According to PBE, Na2Li2Se3S in P3m1 (remark: doubtful: the cell and its end members may not have kept one structure) has a mixing energy relative to NaLiS₂ and NaLiSe₂ in the P3m1 structure of 16.35 meV per atom.